Crystal & Symmetry & Case & Functional & Remark & Substitution energy [eV] \\
\hline
Pt7Cu & Fm-3m & Sc substituting for Pt (next to 12 Pt), 1 in 28 & r²SCAN & - & -3.87 \\
InGa4P3As2 & I-4m2 & Se substituting for As, 1 in 6 & HSE & doubtful: it includes the strain energy of another functional's geometry & 0.77 \\